Compound & Space group & Method & Calculated E_gap [eV] \\
\hline
RbTlO2 & I-42d, #122 & r2SCAN & 0.9 \\
Sr5O3 & Cmcm, #63 & r2SCAN & 0.3 \\
VSiSe3 & R-3, #148 & HSE06 & 1.8 \\
AgCuBr2 & P-4m2, #115 & r2SCAN & 0.8 \\